{"formula": "trigonal ordered ZrS0.5Se0.5Te", "sg": "P3m1", "xc": "r2SCAN+rVV10", "density of states within about 0.2 eV of the Fermi level [states/eV per atom]": 0.117, "shear modulus (Hill average) [GPa]": 20.27, "Young's modulus (Hill average) [GPa]": 49.78, "elastic constant C11 [GPa]": 96.76, "elastic constant C12 [GPa]": 22.41, "elastic constant C13 [GPa]": 10.30}
{"formula": "tetragonal Zn3Zr2Nb", "sg": "P4/mmm", "xc": "SOGGA", "density of states within about 0.2 eV of the Fermi level [states/eV per atom]": 0.639}
{"formula": "A15 V3Ir", "sg": "Pm-3n", "case": "+0.75% shear strain between [001] and [110]", "xc": "r²SCAN", "density of states within about 0.2 eV of the Fermi level [states/eV per atom]": 0.513, "energy relative to the unstrained cell [meV/atom]": 0.261, "shear stress [GPa]": 0.833}
{"formula": "RuPt2NiAl4", "sg": "Cmmm", "xc": "r²SCAN", "density of states within about 0.2 eV of the Fermi level [states/eV per atom]": 0.326}
{"formula": "Ta3As", "sg": "Pm-3n", "xc": "GGA-PBEsol", "density of states within about 0.2 eV of the Fermi level [states/eV per atom]": 0.435, "shear modulus (Hill average) [GPa]": 94.57, "Young's modulus (Hill average) [GPa]": 246.1, "elastic constant C11 [GPa]": 368.4, "elastic constant C12 [GPa]": 125.3, "elastic constant C44 [GPa]": 79.89}
{"formula": "trigonal ScYCTe", "sg": "P-3m1", "xc": "LDA", "density of states within about 0.2 eV of the Fermi level [states/eV per atom]": 0.265}
{"formula": "Si4GeSn3", "sg": "Pmm2", "case": "-0.8% biaxial strain in the (010) plane", "xc": "vdW-DF3-opt1", "density of states within about 0.2 eV of the Fermi level [states/eV per atom]": 0.037}
{"formula": "orthorhombic InMg3Ni2Rh2", "sg": "Fmmm", "case": "(100)-plane biaxial strain: +3%", "xc": "r²SCAN", "density of states within about 0.2 eV of the Fermi level [states/eV per atom]": 0.264, "energy relative to the unstrained cell [meV/atom]": 15.02, "mean in-plane stress, positive in tension [GPa]": 5.452}
{"formula": "TiBiS2", "sg": "P-6m2", "xc": "LDA", "density of states within about 0.2 eV of the Fermi level [states/eV per atom]": 0.681, "mean Fermi velocity [10⁵ m/s]": 4.029, "largest spin moment on one atom [μB]": 0.000}
{"formula": "orthorhombic Ga2IrSc", "sg": "Cmcm", "case": "P = 4.5 GPa", "xc": "LDA", "density of states within about 0.2 eV of the Fermi level [states/eV per atom]": 0.599}
{"formula": "rock-salt indium monotelluride", "xc": "LDA", "density of states within about 0.2 eV of the Fermi level [states/eV per atom]": 0.432, "mean Fermi velocity [10⁵ m/s]": 10.73}
{"formula": "tetragonal AlMoNbW", "sg": "P4mm", "xc": "HSE", "density of states within about 0.2 eV of the Fermi level [states/eV per atom]": 0.529}
{"formula": "hexagonal Ru3Sb", "sg": "P63/mmc", "xc": "r2SCAN+D3(BJ)+SOC", "density of states within about 0.2 eV of the Fermi level [states/eV per atom]": 1.490}
{"formula": "monoclinic RuWSiGe3", "sg": "Cm", "xc": "HISS+SOC", "density of states within about 0.2 eV of the Fermi level [states/eV per atom]": 0.261}
{"formula": "cubic Ni4RhTa", "sg": "F-43m", "xc": "SCAN+rVV10", "density of states within about 0.2 eV of the Fermi level [states/eV per atom]": 1.020}
{"formula": "tetragonal Ni2HfSi2", "sg": "I4/mmm", "case": "at the lattice parameters of TiNi2Si2", "xc": "r2SCAN+SOC", "density of states within about 0.2 eV of the Fermi level [states/eV per atom]": 0.584}
{"formula": "orthorhombic Zn2Pt2IrNiTa2", "sg": "C222", "case": "(001)-plane biaxial strain: +0.8%", "xc": "SOGGA", "density of states within about 0.2 eV of the Fermi level [states/eV per atom]": 0.603, "energy relative to the unstrained cell [meV/atom]": 2.503, "mean in-plane stress, positive in tension [GPa]": 3.575}
{"formula": "ScPdCuGe2", "sg": "I-4m2", "xc": "WC", "density of states within about 0.2 eV of the Fermi level [states/eV per atom]": 0.360}
{"formula": "orthorhombic ordered Ta0.25Nb0.75As0.25P0.75", "sg": "Pmm2", "xc": "HISS+SOC", "density of states within about 0.2 eV of the Fermi level [states/eV per atom]": 0.073}
{"formula": "tetragonal AlRh2Ta", "sg": "I4/mmm", "xc": "LDA", "density of states within about 0.2 eV of the Fermi level [states/eV per atom]": 0.473, "mean Fermi velocity [10⁵ m/s]": 3.615}
{"formula": "B2 RuTi", "case": "uniaxial [111] strain of -1.5%", "xc": "LDA", "density of states within about 0.2 eV of the Fermi level [states/eV per atom]": 0.263, "mean Fermi velocity [10⁵ m/s]": 7.499, "energy relative to the unstrained cell [meV/atom]": 2.625, "uniaxial stress, positive in tension [GPa]": -3.877}
{"formula": "tetragonal tungsten monosulfide", "sg": "I41md", "xc": "r²SCAN", "density of states within about 0.2 eV of the Fermi level [states/eV per atom]": 0.633, "mean Fermi velocity [10⁵ m/s]": 4.602, "Drude plasma energy (mean over directions) [eV]": 5.648, "Drude plasma energy (in the basal plane) [eV]": 6.370, "Drude plasma energy (along c) [eV]": 3.816, "resistivity times mean free path, ρλ (mean over directions) [10⁻¹⁶ Ω m²]": 8.556}
{"formula": "trigonal ordered Zr0.5Hf0.5S1.5Te0.5", "sg": "P3m1", "case": "(0001)-plane biaxial strain: -0.5%", "xc": "rVV10", "density of states within about 0.2 eV of the Fermi level [states/eV per atom]": 0.267, "energy relative to the unstrained cell [meV/atom]": 0.471, "mean in-plane stress, positive in tension [GPa]": -0.543}
{"formula": "trigonal Ga2Pt2ScMg", "sg": "P-3m1", "xc": "HSE", "density of states within about 0.2 eV of the Fermi level [states/eV per atom]": 0.369}